Calculated properties

DFT-r2SCAN gives interstitial H in amorphous In-Ga-Zn oxide (In:Ga:Zn = 5:1:6) (charge -1, as a hydroxyl whose O is bonded to Zn at 2.08 Å, Zn at 2.13 Å, Zn at 2.16 Å, with the next O 1.87 Å from H) (remark: a learned potential made the glass; this method's wavenumbers just missed their lab check) a harmonic wavenumber of the O–H stretching mode of 3469 cm^-1, an O–H distance of 0.978 Å and a net charge on H by Bader partitioning of 0.58 e.
DFT-r2SCAN predicts that H_i in a-In-Ga-O (In:Ga = 1:5) (q = -1, hydroxyl site: O coordinated by Ga (1.98 Å), Ga (2.24 Å), In (2.27 Å), next O 2.01 Å away from H) (remark: a learned potential made the glass; this method's wavenumbers just missed their lab check) has a harmonic wavenumber of the O–H stretching mode of 3542 cm^-1, an O–H distance of 0.973 Å and a net charge on H by Bader partitioning of 0.57 e.
DFT-r2SCAN predicts that H_i in a-Ga-Zn-O (Ga:Zn = 1:5) (q = -1, O–H group with O–Zn = 1.97, 2.06, 2.36 Å and H···O = 1.88 Å to the next O) (remark: a learned potential made the glass; this method's wavenumbers just missed their lab check) has a harmonic wavenumber of the O–H stretching mode of 3344 cm^-1, an O–H distance of 0.984 Å and a net charge on H by Bader partitioning of 0.61 e.
DFT-r2SCAN predicts that interstitial H in amorphous In-Ga oxide (In:Ga = 1:1) (charge +1, as a hydroxyl whose O is bonded to Ga at 1.87 Å, In at 2.16 Å, with the next O 1.6 Å from H) (remark: a learned potential made the glass; this method's wavenumbers just missed their lab check) has a harmonic wavenumber of the O–H stretching mode of 3074 cm^-1, an O–H distance of 0.996 Å and a net charge on H by Bader partitioning of 0.62 e.
DFT-r2SCAN gives H_i in a-In-Zn-O (In:Zn = 1:1) (q = -1, O–H group with O–In = 2.20, 2.22, 2.37 Å and H···O = 1.58 Å to the next O) (remark: a learned potential made the glass; this method's wavenumbers just missed their lab check) a harmonic wavenumber of the O–H stretching mode of 2617 cm^-1, an O–H distance of 1.020 Å and a net charge on H by Bader partitioning of 0.62 e.
DFT-r2SCAN predicts that interstitial H in amorphous In-Ga-Zn oxide (In:Ga:Zn = 2:2:1) (charge -1, as a hydroxyl whose O is bonded to Zn at 2.01 Å, In at 2.14 Å, In at 2.54 Å, with the next O 2.03 Å from H) (remark: a learned potential made the glass; this method's wavenumbers just missed their lab check) has a harmonic wavenumber of the O–H stretching mode of 3437 cm^-1, an O–H distance of 0.981 Å and a net charge on H by Bader partitioning of 0.61 e.
DFT-r2SCAN predicts that H_i in a-In-Ga-Zn-O (In:Ga:Zn = 1:4:1) (total charge -1, hydroxyl O with neighbours Ga (1.87 Å) and In (2.13 Å), 1.77 Å between H and the next O) (remark: a learned potential made the glass; this method's wavenumbers just missed their lab check) has a harmonic wavenumber of the O–H stretching mode of 3310 cm^-1, an O–H distance of 0.984 Å and a net charge on H by Bader partitioning of 0.63 e.
DFT-r2SCAN gives interstitial H in amorphous InGaZnO4 of low density (5.53 g/cm³) (charge -1, as a hydroxyl whose O is bonded to In at 2.13 Å, In at 2.16 Å, with the next O 1.89 Å from H) (remark: a learned potential made the glass; this method's wavenumbers just missed their lab check) a harmonic wavenumber of the O–H stretching mode of 3402 cm^-1, an O–H distance of 0.982 Å and a net charge on H by Bader partitioning of 0.60 e.
DFT-r2SCAN gives H_i in a-In-Ga-Zn-O (In:Ga:Zn = 3:2:1) (charge state +1, H forms a hydroxyl on an O with one Zn (2.08 Å) and two In neighbours (2.15, 2.32 Å), nearest other O 1.68 Å from H) (remark: a learned potential made the glass; this method's wavenumbers just missed their lab check) a harmonic wavenumber of the O–H stretching mode of 3074 cm^-1, an O–H distance of 0.999 Å and a net charge on H by Bader partitioning of 0.62 e.
DFT-r2SCAN predicts that H_i in a-In-Ga-Zn-O (In:Ga:Zn = 3:1:2) (Q = -1, μ3-hydroxo, r(M–O) = 1.92, 2.21, 2.23 Å for M = Ga, Zn, In, shortest r(H···O′) = 1.66 Å) (remark: a learned potential made the glass; this method's wavenumbers just missed their lab check) has a harmonic wavenumber of the O–H stretching mode of 2923 cm^-1, an O–H distance of 1.007 Å and a net charge on H by Bader partitioning of 0.62 e.
DFT-r2SCAN gives interstitial H in amorphous In-Zn oxide (In:Zn = 5:1) (charge -1, as a hydroxyl whose O is bonded to In at 2.12 Å, In at 2.24 Å, In at 2.50 Å, with the next O 1.68 Å from H) (remark: a learned potential made the glass; this method's wavenumbers just missed their lab check) a harmonic wavenumber of the O–H stretching mode of 2954 cm^-1, an O–H distance of 1.003 Å and a net charge on H by Bader partitioning of 0.62 e.
DFT-r2SCAN predicts that H_i in a-In-Ga-Zn-O (In:Ga:Zn = 1:2:1) (total charge +1, hydroxyl O with neighbours Ga (1.83 Å) and In (2.18 Å), 1.48 Å between H and the next O) (remark: a learned potential made the glass; this method's wavenumbers just missed their lab check) has a harmonic wavenumber of the O–H stretching mode of 2630 cm^-1, an O–H distance of 1.021 Å and a net charge on H by Bader partitioning of 0.63 e.
DFT-r2SCAN predicts that interstitial H in amorphous Ga-Zn oxide (Ga:Zn = 1:1) (charge -1, as a hydroxyl whose O is bonded to Zn at 2.06 Å, Zn at 2.08 Å, Ga at 2.09 Å, with the next O 1.95 Å from H) (remark: a learned potential made the glass; this method's wavenumbers just missed their lab check) has a harmonic wavenumber of the O–H stretching mode of 3564 cm^-1, an O–H distance of 0.974 Å and a net charge on H by Bader partitioning of 0.60 e.
DFT-r2SCAN predicts that H_i in a-In-Ga-Zn-O (In:Ga:Zn = 5:1:3) (Q = +1, μ3-hydroxo, r(M–O) = 1.92, 2.04, 2.47 Å for M = Ga, Zn, In, shortest r(H···O′) = 1.67 Å) (remark: a learned potential made the glass; this method's wavenumbers just missed their lab check) has a harmonic wavenumber of the O–H stretching mode of 2964 cm^-1, an O–H distance of 1.002 Å and a net charge on H by Bader partitioning of 0.60 e.
DFT-r2SCAN predicts that H_i in a-In-Ga-Zn-O (In:Ga:Zn = 10:1:1) (q = -1, O–H group with O–In = 2.17, 2.20, 2.31 Å and H···O = 2.51 Å to the next O) (remark: a learned potential made the glass; this method's wavenumbers just missed their lab check) has a harmonic wavenumber of the O–H stretching mode of 3645 cm^-1, an O–H distance of 0.971 Å and a net charge on H by Bader partitioning of 0.57 e.
DFT-r2SCAN gives H_i in a-In-Ga-O (In:Ga = 3:1) (q = +1, O–H group with O–In = 2.18, 2.25, 2.29 Å and H···O = 1.71 Å to the next O) (remark: a learned potential made the glass; this method's wavenumbers just missed their lab check) a harmonic wavenumber of the O–H stretching mode of 2928 cm^-1, an O–H distance of 1.007 Å and a net charge on H by Bader partitioning of 0.62 e.
DFT-r2SCAN gives H_i in a-In-Ga-Zn-O (In:Ga:Zn = 3:1:1) (q = +1, O–H group with O–In = 2.21, 2.23, 2.29 Å and H···O = 2.32 Å to the next O) (remark: a learned potential made the glass; this method's wavenumbers just missed their lab check) a harmonic wavenumber of the O–H stretching mode of 3638 cm^-1, an O–H distance of 0.972 Å and a net charge on H by Bader partitioning of 0.58 e.
DFT-r2SCAN predicts that H_i in a-Ga-Zn-O (Ga:Zn = 1:2) (charge +1, hydroxyl O bonded to Zn at 1.93 and 2.01 Å, next O at 2.01 Å from H) (remark: a learned potential made the glass; this method's wavenumbers just missed their lab check) has a harmonic wavenumber of the O–H stretching mode of 3631 cm^-1, an O–H distance of 0.970 Å and a net charge on H by Bader partitioning of 0.60 e.
DFT-r2SCAN gives interstitial H in amorphous In-Zn oxide (In:Zn = 2:1) (charge +1, as a hydroxyl whose O is bonded to Zn at 1.99 Å, In at 2.15 Å, Zn at 2.32 Å, with the next O 1.71 Å from H) (remark: a learned potential made the glass; this method's wavenumbers just missed their lab check) a harmonic wavenumber of the O–H stretching mode of 3289 cm^-1, an O–H distance of 0.987 Å and a net charge on H by Bader partitioning of 0.61 e.
DFT-r2SCAN gives H_i in a-In-Ga-Zn-O (In:Ga:Zn = 1:3:6) (charge state -1, H forms a hydroxyl on an O with one Ga (1.90 Å) and two Zn neighbours (2.08, 2.18 Å), nearest other O 1.69 Å from H) (remark: a learned potential made the glass; this method's wavenumbers just missed their lab check) a harmonic wavenumber of the O–H stretching mode of 2959 cm^-1, an O–H distance of 1.006 Å and a net charge on H by Bader partitioning of 0.63 e.
DFT-r2SCAN predicts that H_i in a-In-Ga-Zn-O (In:Ga:Zn = 1:1:2) (q = +1, hydroxyl site: O coordinated by Zn (2.08 Å), Zn (2.11 Å), In (2.13 Å), next O 1.76 Å away from H) (remark: a learned potential made the glass; this method's wavenumbers just missed their lab check) has a harmonic wavenumber of the O–H stretching mode of 3261 cm^-1, an O–H distance of 0.988 Å and a net charge on H by Bader partitioning of 0.62 e.
DFT-r2SCAN gives H_i in a-In-Zn-O (In:Zn = 1:5) (charge +1, hydroxyl O bonded to Zn at 1.94 and 2.06 Å, next O at 1.72 Å from H) (remark: a learned potential made the glass; this method's wavenumbers just missed their lab check) a harmonic wavenumber of the O–H stretching mode of 3293 cm^-1, an O–H distance of 0.984 Å and a net charge on H by Bader partitioning of 0.58 e.
DFT-r2SCAN gives H_i in a-In-Ga-Zn-O (In:Ga:Zn = 1:3:2) (Q = -1, μ3-hydroxo, r(M–O) = 2.05, 2.11, 2.34 Å for M = Ga, Zn, In, shortest r(H···O′) = 1.94 Å) (remark: a learned potential made the glass; this method's wavenumbers just missed their lab check) a harmonic wavenumber of the O–H stretching mode of 3388 cm^-1, an O–H distance of 0.983 Å and a net charge on H by Bader partitioning of 0.60 e.
DFT-r2SCAN gives interstitial H in amorphous In-Ga-Zn oxide (In:Ga:Zn = 1:1:4) (charge -1, as a hydroxyl whose O is bonded to Zn at 2.03 Å, Zn at 2.04 Å, Zn at 2.14 Å, with the next O 1.94 Å from H) (remark: a learned potential made the glass; this method's wavenumbers just missed their lab check) a harmonic wavenumber of the O–H stretching mode of 3368 cm^-1, an O–H distance of 0.985 Å and a net charge on H by Bader partitioning of 0.61 e.
DFT-r2SCAN gives H_i in a-In-Ga-Zn-O (In:Ga:Zn = 2:1:1) (charge +1, hydroxyl O bonded to Ga at 1.87 and 1.94 Å, next O at 1.58 Å from H) (remark: a learned potential made the glass; this method's wavenumbers just missed their lab check) a harmonic wavenumber of the O–H stretching mode of 2872 cm^-1, an O–H distance of 1.007 Å and a net charge on H by Bader partitioning of 0.63 e.
DFT-r2SCAN predicts that H_i in a-In-Ga-O (In:Ga = 1:2) (charge +1, hydroxyl O bonded to Ga at 1.92 and 2.04 Å, next O at 1.97 Å from H) (remark: a learned potential made the glass; this method's wavenumbers just missed their lab check) has a harmonic wavenumber of the O–H stretching mode of 3583 cm^-1, an O–H distance of 0.973 Å and a net charge on H by Bader partitioning of 0.59 e.
DFT-r2SCAN gives interstitial H in amorphous In-Zn oxide (In:Zn = 1:2) (charge -1, as a hydroxyl whose O is bonded to Zn at 1.99 Å, Zn at 2.04 Å, Zn at 2.06 Å, with the next O 2.71 Å from H) (remark: a learned potential made the glass; this method's wavenumbers just missed their lab check) a harmonic wavenumber of the O–H stretching mode of 3604 cm^-1, an O–H distance of 0.969 Å and a net charge on H by Bader partitioning of 0.55 e.
DFT-r2SCAN predicts that H_i in a-In-Ga-Zn-O (In:Ga:Zn = 2:3:1) (q = +1, hydroxyl site: O coordinated by Ga (1.87 Å), Ga (2.26 Å), In (2.32 Å), next O 1.61 Å away from H) (remark: a learned potential made the glass; this method's wavenumbers just missed their lab check) has a harmonic wavenumber of the O–H stretching mode of 3093 cm^-1, an O–H distance of 0.993 Å and a net charge on H by Bader partitioning of 0.62 e.
DFT-r2SCAN gives interstitial H in amorphous Ga2O3 (charge -1, as a hydroxyl whose O is bonded to Ga at 1.99 Å, Ga at 2.04 Å, Ga at 2.04 Å, with the next O 1.47 Å from H) (remark: a learned potential made the glass; this method's wavenumbers just missed their lab check) a harmonic wavenumber of the O–H stretching mode of 2757 cm^-1, an O–H distance of 1.011 Å and a net charge on H by Bader partitioning of 0.64 e.
DFT-r2SCAN predicts that interstitial H in amorphous In-Ga-Zn oxide (In:Ga:Zn = 4:2:3) (charge -1, as a hydroxyl whose O is bonded to Zn at 2.02 Å, Zn at 2.06 Å, In at 2.29 Å, with the next O 2.14 Å from H) (remark: a learned potential made the glass; this method's wavenumbers just missed their lab check) has a harmonic wavenumber of the O–H stretching mode of 3515 cm^-1, an O–H distance of 0.978 Å and a net charge on H by Bader partitioning of 0.59 e.